InP (indium(III) phosphide), Ni<sub>i</sub> defect, q = +1, 1 unpaired spin | HSE06 (partly with r²SCAN force constants) + T-matrix (remark: not checked against measurements; the defect's scattering is probably a little low; a charged defect's resonance can depend on the cell's size; leaves out scattering by the defect's spin or reorientation; from a small supercell, whose images affect the defect strongly) | lowest resonant phonon-scattering frequency (sharp or broad, from the scattering phase shifts): 1.5 THz
zincblende aluminium phosphide in F-43m, Cl<sub>P</sub> defect, in the q = +2 charge state | HSE06 (partly with r²SCAN force constants) + T-matrix (remark: not checked against measurements; the defect's scattering is probably a little low; a charged defect's resonance can depend on the cell's size) | lowest resonant phonon-scattering frequency (sharp or broad, from the scattering phase shifts): 2.5 THz
cubic C (carbon) in Fd-3m, F<sub>C</sub> defect, in the q = +1 charge state | PBEsol (partly with r²SCAN force constants) + T-matrix (remark: not checked against measurements; from a small supercell, whose images affect the defect strongly) | lowest resonant phonon-scattering frequency (sharp or broad, from the scattering phase shifts): 6.6 THz
alpha-aluminum oxide in R-3c, Ni<sub>i</sub> defect, zero net charge | r²SCAN + T-matrix (remark: not checked against measurements) | lowest resonant phonon-scattering frequency (sharp or broad, from the scattering phase shifts): 2.2 THz